Task: estimate the r2SCAN result for a Co substitutional on Hf (CoHf) in rock-salt HfN [Fm-3m] (1 in every 16 substituted).
Answer: a-axis length 4.497 angstrom, avg. dopant–NN distance (6 neighbors) 2.260 angstrom and per-atom volume change ΔV/V0 -0.932 %

Q: What does r2SCAN give for a Ga substitutional on Ge (GaGe) in Cu2GeTe3 [Cc] (1 in every 6 substituted)?
A: The a-axis length is 7.311 angstrom, the b lattice parameter is 12.68 angstrom, the cell parameter along the c axis is 7.336 angstrom, the avg. dopant–NN distance (4 neighbors) is 2.645 angstrom and the per-atom volume change ΔV/V0 is -0.401 %.

Q: What does r2SCAN give for a Ca substitutional on La (CaLa) in La3HfSb5 (lanthanum hafnium antimonide) [P63/mcm] (1 in every 12 substituted)?
A: The a-axis length is 9.640 angstrom, the cell parameter along the c axis is 6.416 angstrom, the avg. dopant–NN distance (9 neighbors) is 3.386 angstrom and the per-atom volume change ΔV/V0 is -0.366 %.

Task: estimate the r2SCAN result for Sc4As3S [Cmmm].
Answer: a-axis length 7.657 angstrom, b lattice parameter 10.82 angstrom, cell parameter along the c axis 3.829 angstrom, mass per unit volume 4.571 g cm⁻³, avg. NN distance rNN 2.704 angstrom and mean bond length at the As site for 6-fold coordination 2.706 angstrom